Computed values

a single Mo adatom on monolayer MoSe2 by r2SCAN+rVV10 (remark: functionals disagree on its spin) → distance to the nearest Se atom (at the easiest hop's saddle) 2.76 Å, height above the clean surface's outermost atom (at the easiest hop's saddle) 2.21 Å, Bader charge (at the easiest hop's saddle) 0.39 e, magnitude of its Hirshfeld spin moment (at the easiest hop's saddle) 5.02 μB
a single Au adatom on monolayer WSe2 by r2SCAN+rVV10 → distance to the nearest Se atom (at the easiest hop's saddle) 2.47 Å, height above the clean surface's outermost atom (at the easiest hop's saddle) 2.37 Å, Bader charge (at the easiest hop's saddle) -0.16 e, magnitude of its Hirshfeld spin moment (at the easiest hop's saddle) 0.66 μB